Within GGA-PBEsol, Zr replacing Ti (site 2 of 2) in Ti₄TaV₃C₄ (R3m) (substitution level 1/8) is found to have a D(E) averaged from about 0.4 eV below to about 0.4 eV above EF of 0.799 states/eV per atom.
Within BEEF-vdW, Zr replacing In (site 2 of 2) in super-Cmcm indium antimonide (substitution level 1/12) is found to have a D(E) averaged from about 0.4 eV below to about 0.4 eV above EF of 0.419 states/eV per atom.
Within HSEsol, Sr₉In₃O₂ (P3̄) is found to have a D(E) averaged from about 0.4 eV below to about 0.4 eV above EF of 0.703 states/eV per atom.
Within r2SCAN-L, TiVGe (I4/mmm) is found to have a D(E) averaged from about 0.4 eV below to about 0.4 eV above EF of 0.649 states/eV per atom.